First-principles data

Q: What does r²SCAN give for vacancy-assisted bismuth migration in titanium(IV) carbide (Fm-3m, no. 225) (C-site species + V_C pair, chemical-potential range cut off by elemental precipitation or spontaneous vacancies, stability against other compounds not imposed) (remark: this method missed its lab check; diffusion in real samples may be far faster)?
A: The activation energy of diffusion with equilibrium vacancies (Ti-rich) is 3.02 eV and the activation energy of diffusion with equilibrium vacancies (C-rich) is 3.82 eV.

Task: estimate the r²SCAN result for indium metal (I4/mmm, no. 139) (body-centered tetragonal, relaxed shear in the (011)[100] system) (remark: in r2SCAN the structure is unstable, or nearly so, even before it's strained; past the peak, where the crystal may have given way).
Answer: strain normal to the plane (at 7.9% shear strain) 1.2 %